| Crystal | Symmetry | System | Method | Result |
|---|---|---|---|---|
| CaInCrF6 | P312 | on the lattice of CaInVF6 | GGA-PBEsol | lowest zone-center optical phonon frequency (negative if imaginary) 50.50 cm⁻¹ |
| Cd₂BaO₃ | No. 164 | - | PET-OMAD-S (machine-learned potential) | lowest zone-center optical phonon frequency (negative if imaginary) 64.60 cm⁻¹ |
| Sn₂ZrO₆ | No. 162 | - | DFT-LDA | lowest zone-center optical phonon frequency (negative if imaginary) 98.76 cm⁻¹; orientationally averaged electronic relative permittivity εr,∞ 4.591; long-wavelength refractive index n∞ averaged over polarisation directions 2.143; Δn (ne − no) -0.051 |
| rhombohedral Bi | No. 166 | (11-20)-plane biaxial strain: +1.6%, cell clamped out of plane | PET-OMat-S (machine-learned potential) | lowest zone-center optical phonon frequency (negative if imaginary) 79.49 cm⁻¹ |
| TiZr₂S₃H₃I₃ | No. 8 | - | r2SCAN+D3(BJ)-ATM | lowest zone-center optical phonon frequency (negative if imaginary) 100.9 cm⁻¹; orientationally averaged electronic relative permittivity εr,∞ 8.645; long-wavelength refractive index n∞ averaged over polarisation directions 2.940 |
| InPdScMg | No. 216 | - | GGA-PBEsol | lowest zone-center optical phonon frequency (negative if imaginary) 71.86 cm⁻¹; EPC constant λ 0.615; average distance an electron travels between collisions at room temperature 4.550 nm |
| ordered Mg₀.₅Cd₀.₂₅Zn₀.₂₅O | No. 115 | at a pressure of 8 GPa | GGA-PBEsol | lowest zone-center optical phonon frequency (negative if imaginary) 67.04 cm⁻¹; mean κ_lat (T = 300 K) 16.08 W/m-K; 300 K lattice thermal conductivity (LTC) transverse to the c axis 20.92 W/m-K; c-axis component of the lattice thermal conductivity tensor at room temperature 6.398 W/m-K; isotropic average of the lattice thermal conductivity tensor at room temperature in the absence of isotopic disorder 16.85 W/m-K |
| ordered Hg₀.₇₅Zn₀.₂₅Se₀.₂₅Te₀.₇₅ | No. 6 | - | r²SCAN | lowest zone-center optical phonon frequency (negative if imaginary) 12.36 cm⁻¹ |